Simulation summary

In3Ga2AlAs6 (Cm); r2SCAN+rVV10; calculated widest gap near the Fermi level: 0.236 eV; calculated gap between filled and empty levels: 0.236 eV
Sr3As2O8 (R-3m); r2SCAN+D3(BJ); calculated widest gap near the Fermi level: 5.027 eV; calculated gap between filled and empty levels: 5.027 eV
Ge2PBr, Br-site I (IBr) in a sheet, 1 in 8; DFT-r2SCAN; calculated widest gap near the Fermi level: 1.365 eV; calculated gap between filled and empty levels: 1.365 eV
SrPb3S2Se2 (R-3m), Sr-site Ba (BaSr), 1 in 4; DFT-PBEsol; calculated widest gap near the Fermi level: 0.609 eV; calculated gap between filled and empty levels: 0.609 eV